Computed values

Crystal & Symmetry & Case & Theory & Remark & Result \\
\hline
AuGaCl$_4$ & C2/m, no. 12 & at 1 GPa & PBE+D3(BJ) & - & theoretical bandgap 1.17 eV \\
Zr$_3$Hf$_2$S$_{10}$ & I4/mmm, no. 139 & at 1.5 GPa & PBE & - & density of states N(E) averaged over approximately E$_F$ ± 0.4 eV 0.212 states/eV per atom \\
SrCd$_2$F$_6$ & P$\bar{3}$m1, no. 164 & - & revPBE+D3(BJ) & doubtful & hole effective mass (harmonic mean over directions) 4.342 m_0 \\
Sc$_2$AlGaO$_6$ & Cm, no. 8 & +2.4% biaxial strain in the (010) plane & PBEsol & - & CBM effective mass 0.52 m_0 \\
YInGaN$_3$ & C2/m, no. 12 & - & LAK & - & CBM effective mass 0.16 m_0 \\
NaAg$_2$BN$_2$ & I4/mmm, no. 139 & - & PET-OMat-S (machine-learned potential) & - & wavenumber of the lowest-lying optical phonon at the Brillouin zone centre (negative if imaginary) -59.70 cm-1 \\
GePb$_2$C$_2$ & R3m, no. 160 & - & optB88-vdW & doubtful: it includes the strain energy of another functional's geometry & ΔH$_f$ 0.79 eV per atom \\
CuPbO$_2$ & - & ultrathin sheet & PBE & doubtful & electron work function 5.31 eV \\